Computed values

- Ca6MgCd3InGa in I4mm, #107: PBEsol+D3(BJ) (remark: doubtful: it includes the strain energy of another functional's geometry) enthalpy of mixing ΔH_mix from the I4mm end members Ca6MgCd3Ga2 and Ca6MgCd3In2 5.553 meV atom⁻¹